Calculations on Al3Se3S (R-3m) with r2SCAN yield an incompressibility of 74 GPa. With rVV10, we obtain for Rb2HCl (P4/mmm, tetragonal) (remark: without LO-TO splitting) a top zone-centre optical mode of 402 1/cm. Calculations on C4H7BrINTe2 (Cc, monoclinic) with PBEsol yield a calculated Eg^dir of 1.705 eV. With PET-MAD-S 1.6 (machine-learned potential), we obtain for La4PTe3 (Cmmm, orthorhombic) a formation energy per atom of -1.88 eV per atom. Calculations on Cs2KAg3O6 (C2/m, monoclinic) with PBEsol (remark: doubtful) yield an electron effective mass m* of 1.06 mₑ. Calculations on WMg6 (Fm-3m, cubic) with revTPSS yield an electronic density of states near the Fermi level (within about 0.2 eV) of 1.108 states/eV per atom. With GAM, we obtain for Fe5Pt6Pd (Cmmm, orthorhombic) (AFM, alternating (100) planes) a net magnetic moment μ of 0.00 μ_B/atom. Calculations on BaTa4C6 (P4/mmm, tetragonal) (under uniaxial strain of -1% in the [110] direction) with r2SCAN+rVV10 yield a calculated band gap Eg of 0.00 eV. With MS1, we obtain for CaLu2O4 (Fd-3m, cubic) a calculated Eg^dir of 4.069 eV. Calculations on Ru2NiAl4 (R-3m) with r2SCAN yield an incompressibility of 166 GPa. With PBEsol, we obtain for Ni3Au (Pm-3m, cubic) (remark: without LO-TO splitting) a top zone-centre optical mode of 256 1/cm. Calculations on inverse Heusler Fe2CoSi (F-43m, cubic) (+3% (001) biaxial strain, out-of-plane dimension fixed) with HSE06 yield a calculated band gap Eg of 0.00 eV.